Formula, Space group, Case, Functional, Remark, Result
tetragonal LaPt2Zn2, "I4/mmm, No. 139", -, DFT (r2SCAN), -, density of states within about 0.2 eV of the Fermi level 0.427 states/eV per atom
(10-10) hexagonal In3Ir2Ti3 surface, "P-62m, No. 189", 12.6 Å slab, BEEF-vdW, -, density of states within about 0.2 eV of the Fermi level 0.611 states/eV per atom
(111) cubic NSc6Sn2 surface, "Fm-3m, No. 225", 5.1 Å slab, DFT (LDA), -, density of states within about 0.2 eV of the Fermi level 1.435 states/eV per atom
(110) cubic InIr2Mg surface, "Fm-3m, No. 225", 8.9 Å slab, HISS, doubtful, density of states within about 0.2 eV of the Fermi level 0.347 states/eV per atom
(100) orthorhombic InNi2Sn2 surface, "Pmmn, No. 59", 8.8 Å slab, r2SCAN+rVV10, -, density of states within about 0.2 eV of the Fermi level 0.430 states/eV per atom
triclinic Ir2MnNi6, "P-1, No. 2", -, DFT (LDA), not the ground state, density of states within about 0.2 eV of the Fermi level 1.682 states/eV per atom; spin polarisation near the Fermi level 11.76 %; largest spin moment on one atom 2.539 μB
B2 VRu, Pm-3m, "(110) surface, 8.4 Å film", DFT (r2SCAN), -, density of states within about 0.2 eV of the Fermi level 0.955 states/eV per atom
monoclinic NbSe4Zr, "P2/m, No. 10", "two-dimensional crystal, number of layers: 1", r2SCAN+D3(BJ), -, density of states within about 0.2 eV of the Fermi level 0.432 states/eV per atom
tetragonal Ag2CaGe2, "I4/mmm, No. 139", -, DFT (PBEsol), -, density of states within about 0.2 eV of the Fermi level 0.290 states/eV per atom
(100) tetragonal AlLaMgPd2 surface, "P4/nmm, No. 129", 12.8 Å slab, DFT (PBEsol), -, density of states within about 0.2 eV of the Fermi level 0.637 states/eV per atom
V3Au2, I4/mmm, "(110) surface, 4.3 Å film", DFT (LDA), -, density of states within about 0.2 eV of the Fermi level 0.902 states/eV per atom
(110) tetragonal Mg2TiZr2 surface, "I4/mmm, No. 139", 4.3 Å slab, hybrid DFT (HSE06), -, density of states within about 0.2 eV of the Fermi level 0.851 states/eV per atom
(0001) hexagonal Ba3MnN3 surface, "P6_3/m, No. 176", 13.6 Å slab, optPBE-vdW, -, density of states within about 0.2 eV of the Fermi level 0.507 states/eV per atom; spin polarisation near the Fermi level 69.47 %; largest spin moment on one atom 1.020 μB
(0001) trigonal In7Mg2 surface, "P-31m, No. 162", 21.9 Å slab, DFT (LDA), "doubtful: the k-mesh, or the interpolation on it, may be too coarse", density of states within about 0.2 eV of the Fermi level 0.376 states/eV per atom
(10-11) rhombohedral Hf5N4 surface, "R-3m, No. 166", 11.0 Å slab, rev-vdW-DF2, "doubtful: the cells may differ in a second way, such as a distortion that only some of them made, so their differences needn't come from the stated change", density of states within about 0.2 eV of the Fermi level 0.463 states/eV per atom
Ti6C5, C2/m, "(110) surface, 8.7 Å film", vdW-DF3-opt1, -, density of states within about 0.2 eV of the Fermi level 0.444 states/eV per atom
Co4MnNi4, -, "(100) slab, ~11 Å thick, indexed on the ordered crystal's axes, outermost Ni replaced by Fe", HSEsol, -, density of states within about 0.2 eV of the Fermi level 0.213 states/eV per atom; spin polarisation near the Fermi level 8.00 %; largest spin moment on one atom 3.850 μB
tetragonal AgDySb2, "P4/nmm, No. 129", -, TASK, -, density of states within about 0.2 eV of the Fermi level 0.793 states/eV per atom; spin polarisation near the Fermi level -65.39 %; largest spin moment on one atom 4.657 μB
CuZnTe2, P3m1, -, PBEsol+D3(BJ), -, density of states within about 0.2 eV of the Fermi level 0.495 states/eV per atom; mean Fermi velocity 4.677 10⁵ m/s
(10-10) hexagonal ruthenium monoboride surface, "P6_3/mmc, No. 194", 4.9 Å slab, vdW-DF-C09, -, density of states within about 0.2 eV of the Fermi level 0.629 states/eV per atom
tetragonal CaZn5Zr4, "P4/mmm, No. 123", -, DFT (PBEsol), -, density of states within about 0.2 eV of the Fermi level 0.484 states/eV per atom
Hf5VRu4, P4/mmm, "(110) surface, 9.1 Å film", hybrid DFT (HSE06), -, density of states within about 0.2 eV of the Fermi level 0.408 states/eV per atom; spin polarisation near the Fermi level 5.02 %; largest spin moment on one atom 2.695 μB
Mg2TiAu3, P4/mmm, "(110) surface, 8.9 Å film", DFT (PBEsol), -, density of states within about 0.2 eV of the Fermi level 0.639 states/eV per atom; largest spin moment on one atom 0.664 μB
(010) orthorhombic Ge3NiPt5 surface, "Amm2, No. 38", 11.5 Å slab, hybrid DFT (HSE06), -, density of states within about 0.2 eV of the Fermi level 0.220 states/eV per atom
(10-10) hexagonal Fe3Hf2Sn surface, "P6_3/mmc, No. 194", 8.8 Å slab, r2SCAN+SOC, -, "density of states within about 0.2 eV of the Fermi level 0.619 states/eV per atom; largest spin moment on one atom 2.833 μB; largest orbital moment on one atom, in size 0.070 μB"
(010) orthorhombic Nb2O8RuW surface, "Cmmm, No. 65", 10.3 Å slab, vdW-DF3-opt2, -, density of states within about 0.2 eV of the Fermi level 0.583 states/eV per atom
tetragonal AgCu2Zn3, "P4/mmm, No. 123", -, N12, -, density of states within about 0.2 eV of the Fermi level 0.247 states/eV per atom
Ta8Pt, Fmmm, "(001) surface, 13.6 Å film", v2-sregTM, -, density of states within about 0.2 eV of the Fermi level 1.019 states/eV per atom
Hf3Ir2RhAl3, P-62m, -, MS-PBEl, -, density of states within about 0.2 eV of the Fermi level 0.470 states/eV per atom
(11-20) trigonal In2TaTi3 surface, "P-3m1, No. 164", 9.3 Å slab, hybrid DFT (HSE06), -, density of states within about 0.2 eV of the Fermi level 0.677 states/eV per atom
(311) iridium surface, -, 13.9 Å slab, r2SCAN+SOC, -, density of states within about 0.2 eV of the Fermi level 1.055 states/eV per atom
MgAgCu2, I4/mmm, "(100) surface, 9.6 Å film", DFT (r2SCAN), -, density of states within about 0.2 eV of the Fermi level 0.413 states/eV per atom